Cd4S5Zn (R3m, No. 160) (+0.8% isotropic strain within the (0001) plane) was studied in HSE, where its calculated band-gap energy equals 2.22 eV.
CaPb2Se4Sr (P2/m, No. 10) was studied in GW (G₀W₀@HSE06), where its calculated band-gap energy equals 2.34 eV.
Within HSE, Au2In2Sc3Zn2 (Cm, No. 8) is found to have a calculated band-gap energy of 0.00 eV.
Within GW (G₀W₀@PBE), CsGeI6Sb (P312, No. 149) is found to have a calculated band-gap energy of 3.55 eV.
F3InK (R3, No. 146) was studied in evGW0@r2SCAN, where its calculated band-gap energy equals 6.53 eV.
Within DFT-LDA, TaVPd (P4mm) (at 1.5 GPa) is found to have a calculated band-gap energy of 0.00 eV.
C12H12P2S2 (P-1) (at 3 GPa) was studied in HSE06+D3, where its calculated band-gap energy equals 2.35 eV.
Within HISS, L12 Fe3Ga is found to have a calculated band-gap energy of 0.00 eV.
Within r2SCAN-L, FeB (Cmcm) is found to have a calculated band-gap energy of 0.00 eV. In the lab, FeB (Pnma) shows a band gap of 0 eV (a metal, no gap).
Ge3Y (Cmcm, No. 63) (+2% isotropic strain within the (100) plane) was studied in HSE12s, where its calculated band-gap energy equals 0.00 eV.
yttrium orthoferrite (Imma, No. 74) was studied in PBEsol+DMFT, where its calculated band-gap energy equals 2.90 eV. As measured, YFeO3 (Pnma) has a band gap of 2.6 eV (n-type).
O5TiW (C2/c, No. 15) was studied in HSE, where its calculated band-gap energy equals 3.37 eV.